compound	symmetry	case	method	remark	E_f [eV]
tetragonal MgTl2SnTe4	I-42m	Sn_i⁰, 32-atom cell, from the pure elements	MS-B86bl	doubtful: it includes the strain energy of another functional's geometry	1.8
monoclinic TaW3S7Se	Pm	Cu_i⁰, 24-atom cell, from the pure elements	PET-MAD-S 1.6 (machine-learned potential)	doubtful: it includes the strain energy of another functional's geometry	0.2
rhombohedral Hf3Zr4N7	R3	V_Zr⁰ (site 2 of 2), 28-atom cell, from the pure elements	HSE06	doubtful: it includes the strain energy of another functional's geometry	2.1
rhombohedral Ca2IrRh3	R-3m	V_Rh⁰, 24-atom cell, from the pure elements	r2SCAN-L	doubtful: it includes the strain energy of another functional's geometry	1.4
TaVRh6	P4/mmm	neutral V-on-Ta antisite, 32-atom cell, from the pure elements	PET-OMAD-S (machine-learned potential)	-	0.9
In3Al5P6Sb2	Cm	neutral Sb vacancy (next to 4 Al), 48-atom cell, from the pure elements	PET-MAD-S 1.6 (machine-learned potential)	-	2.4
monoclinic ZrTi7C4	Pm	V_C⁰ (site 2 of 3), 36-atom cell, from the pure elements	HSE06	doubtful: it includes the strain energy of another functional's geometry	3.2
tetragonal Y5Pd4Ga	P4/mmm	V_Y⁰ (site 1 of 3), 40-atom cell, from the pure elements	PET-OMat-S (machine-learned potential)	-	2.3
orthorhombic BaClBr	Pnma	V_Br⁰, 24-atom cell, from the pure elements	r2SCAN	-	4.4
Cs2GeI4	I4/mmm	neutral I vacancy (next to 1 Ge), 35-atom cell, from the pure elements	HSE06	doubtful: it includes the strain energy of another functional's geometry	2.2
tetragonal ScMnAsO	P4/nmm	V_O⁰, 32-atom cell, from the pure elements	PBEsol	-	4.9
cubic TiFeNiAl	F-43m	Fe_Ti⁰, 32-atom cell, from the pure elements	r2SCAN+rVV10	-	1.0
triclinic Cs2GeSe4	P-1	Xe_i⁰, 28-atom cell, from the pure elements	PET-OMAD-S+D3(BJ) (machine-learned potential)	-	1.7
orthorhombic Al4As3Sb	I212121	V_Sb⁰, 32-atom cell, from the pure elements	HSE06	doubtful: it includes the strain energy of another functional's geometry	3.8
hexagonal La2RhSi3	P6/mmm	Si_i⁰, 24-atom cell, from the pure elements	PET-OMAD-S (machine-learned potential)	-	1.2
monoclinic In3Ga5N8	Cm	V_N⁰ (site 4 of 6), 32-atom cell, from the pure elements	r2SCAN+rVV10	doubtful: it includes the strain energy of another functional's geometry	2.8